AgCu7O4 [P2/m] / PET-OMAD-S (machine-learned potential) / volume: 13 Å³ per atom
Ti2Co2NiSi4 [P3m1], -1.5% (11-20) biaxial strain / DFT (PBEsol) / lattice constant a: 3.717 Å / lattice constant c: 9.986 Å / density: 5.262 g/cm³ / mean distance to the nearest neighbour: 2.313 Å / shortest distance from Ni to its first shell of neighbours: 2.312 Å / longest distance from Ni to its first shell of neighbours: 2.462 Å